With r2SCAN with HSE06 band edges, we obtain for a Br substitutional on S in strontium trisulfide (SrS₃) (P-42₁m) (Wyck. 4e, frac. coords [0.18, 0.68, 0.47]) an unpaired electron number in the q = +1 state of 0.00, an unpaired electron number in the q = 0 state of 1 and an unpaired electron number in the q = -1 state of 0.00.
Calculations on stannite-type Cu₂ZnSiTe₄ with r2SCAN+rVV10 yield an atomic volume of 26 Å³ per atom.
Calculations on the (10-1) surface plane of Ca₂NiZn (P2₁/m) (outermost layer 2 Ca, subsurface Zn) with r²SCAN yield a vacuum work function of 2.4 eV.
With HSE06, we obtain for the (100) surface of cubic perovskite KMnF3 (Pm-3m) (ending in KF over MnF2, from the bulk band edges) an electron affinity χ of 0.2 eV.
With r2SCAN+rVV10 with HSE06 band edges, we obtain for a Ba substitutional on In in cubic indium arsenide (F-43m) (growth conditions giving the lowest defect formation energy) (remark: further charges may be stable) a formation energy with the Fermi level at midgap of 2.50 eV.
Calculations on the (110) surface plane of olivine-type NaYGeO₄ (outermost layer 2 O, subsurface GeO₂) with r²SCAN yield a surface energy σ of 1.5 J m⁻².
Calculations on the (101) surface plane of Zr₂FePdBi₂ (I-42d) (outermost layer half a plane of ZrBi, subsurface Pd) with r²SCAN yield a surface energy σ of 1.4 J m⁻².
Calculations on an O vacancy in Bi₂MgO₅ (Pbca) (8c position, (x, y, z) = (0.03, 0.68, 0.69)) with HSE06 (remark: further charges may be stable) yield a transition level (2+/0) above E_v of 0.92 eV and a transition level (2+/0) below E_c of 0.74 eV.
Calculations on the (111) surface of BaBi3 (Pm-3m) (ending in BaBi3 over BaBi3) with r2SCAN+rVV10 yield a scalar surface stress ½ Tr f (positive if tensile) of 0.0 N/m.
With PBE0, we obtain for a Ge substitutional on Si adjacent to an Al substitutional on Si in β-silicon nitride (P6₃/m) (remark: Al_Si–Ge_Si(-3) has rearranged away from the named sites; some electrons of Al_Si–Ge_Si(-3) may be the host's own) a transition level (-/3-) above E_v of 5.44 eV.
Calculations on the (010) surface plane of monoclinic yttrium oxide (outermost layer Y₂O₃, subsurface Y₂O₃) with r²SCAN yield an energy of occupied surface states above the valence band maximum of 0.24 eV, a bulk CBM minus lowest unoccupied surface-state energy of 0.87 eV and a scalar surface stress ½ Tr f (positive if tensile) of 0.3 N/m.
With r2SCAN+rVV10, we obtain for a random alloy of Cd0.625Sn0.375S (P63mc) (remark: The cell didn't keep the structure that is given, since its atoms moved up to 1.9 Å from their sites and it was strained by 5%, so its values are those of a distorted form) an atomic volume of 26 Å³ per atom.